{"formula": "rhombohedral LiCoO₂(0001) on an anti-K2NiF4-type Ca₄Bi₂O(001) substrate", "xc": "r2SCAN+rVV10 with HSE06 band edges", "valence band step from Ca₄Bi₂O to LiCoO₂ [eV]": -4.11, "conduction band step from Ca₄Bi₂O to LiCoO₂ [eV]": -0.780}
{"formula": "cubic Ca₃SnO(100) on ferroelectric orthorhombic HfO₂(100)", "xc": "r2SCAN+rVV10", "W_sep [J m⁻²]": 1.34, "shortest film–substrate distance [Å]": 2.02, "interface dipole potential step ΔV [eV]": -1.19}
{"formula": "orthorhombic Bi₂O₂S(021) on InSe(0001) [P6̄m2]", "xc": "r2SCAN+rVV10", "W_sep [J m⁻²]": 0.254, "shortest film–substrate distance [Å]": 3.32, "interface dipole potential step ΔV [eV]": 0.0997}
{"formula": "orthorhombic CuTe(001) on cubic InP(110)", "xc": "r2SCAN+rVV10", "shortest film–substrate distance [Å]": 3.42, "interface dipole potential step ΔV [eV]": -0.293}
{"formula": "Cu(111) in contact with La₂O₃(0001) (A-type sesquioxide structure)", "xc": "r2SCAN+rVV10", "interface spacing [Å]": 2.00}
{"formula": "cubic VH₂(110) on orthorhombic Sr₃GeO(100)", "xc": "r2SCAN+rVV10", "remark": "this method failed a lab check: work of separation", "W_sep [J m⁻²]": 1.33}
{"formula": "Pnma La2TiO5(001) on P63/mmc InSe(0001)", "xc": "r2SCAN+rVV10 with HSE06 band edges", "valence band step from InSe to La₂TiO₅ [eV]": 0.596, "conduction band step from InSe to La₂TiO₅ [eV]": 4.57}
{"formula": "hexagonal Hf(101̄1) on tetragonal CdSnAs₂(110)", "xc": "r2SCAN+rVV10", "remark": "this method failed a lab check: work of separation", "W_sep [J m⁻²]": 2.57}